Calculated properties

Calculations on the (100) facet of B27 SiTi (13.1-Å-thick slab) with r²SCAN yield a density of states within about 0.2 eV of the Fermi level of 0.480 states/eV per atom.

With GGA-PBE, we obtain for a (111) film of CoSi2 (about 9 Å thick) a density of states within about 0.2 eV of the Fermi level of 0.643 states/eV per atom.

With GGA-PBE, we obtain for the (110) facet of MnNV [I4_1md] (7.0-Å-thick slab) a density of states within about 0.2 eV of the Fermi level of 0.880 states/eV per atom and a spin polarisation near the Fermi level of -12.66 %.

Calculations on the (001) facet of B27-BTi (9.0-Å-thick slab) with LDA yield a density of states within about 0.2 eV of the Fermi level of 0.741 states/eV per atom.

With SCAN, we obtain for Co3Ge2 [P-6m2] a density of states within about 0.2 eV of the Fermi level of 0.617 states/eV per atom, a spin polarisation near the Fermi level of -31.71 % and a largest spin moment on one atom of 1.250 μB.

Calculations on Co2Cu [C2/m] with LDA yield a density of states within about 0.2 eV of the Fermi level of 0.895 states/eV per atom, a spin polarisation near the Fermi level of -54.12 % and a largest spin moment on one atom of 1.400 μB.

Calculations on the (010) facet of CGe3Si2Sn2 [Cm] (5.8-Å-thick slab) with r²SCAN (remark: doubtful) yield a density of states within about 0.2 eV of the Fermi level of 0.268 states/eV per atom.

Calculations on the (110) facet of AgIn2Sn [P4/mmm] (4.7-Å-thick slab) with GGA-PBE yield a density of states within about 0.2 eV of the Fermi level of 0.598 states/eV per atom.

With GGA-PBEsol, we obtain for the (100) surface of Ti2Mo2CN [I-4m2] (8.4 Å film) a density of states within about 0.2 eV of the Fermi level of 0.735 states/eV per atom.

With GGA-PBE, we obtain for a (111) film of Sc3Al (about 10 Å thick, with Ni for the outermost Sc) a density of states within about 0.2 eV of the Fermi level of 0.818 states/eV per atom.

Calculations on Ta2W [P4/mmm] with GGA-PBE yield a density of states within about 0.2 eV of the Fermi level of 0.925 states/eV per atom.

Calculations on the (110) facet of AlAuLaMg [F-43m] (10.2-Å-thick slab) with GGA-PBE yield a density of states within about 0.2 eV of the Fermi level of 0.694 states/eV per atom.

Calculations on L12 Fe3Pd [Pm-3m] with r²SCAN yield a density of states within about 0.2 eV of the Fermi level of 0.972 states/eV per atom, a mean Fermi velocity of 3.132 10⁵ m/s, a spin polarisation near the Fermi level of -75.13 % and a largest spin moment on one atom of 3.038 μB.

Calculations on a (10-10) slab of NZr (thickness ≈ 8 Å, Ta substituted for the outermost Zr) with LDA yield a density of states within about 0.2 eV of the Fermi level of 0.356 states/eV per atom.

Calculations on the (001) facet of C11b Si2W (7.8-Å-thick slab) with r²SCAN+SOC yield a density of states within about 0.2 eV of the Fermi level of 0.489 states/eV per atom.

With PBE+D3(BJ), we obtain for a freestanding sheet of NiPS3 [C2/m] (number of layers: 1) (remark: not the ground state) a density of states within about 0.2 eV of the Fermi level of 0.227 states/eV per atom, a spin polarisation near the Fermi level of -6.53 % and a largest spin moment on one atom of 1.240 μB.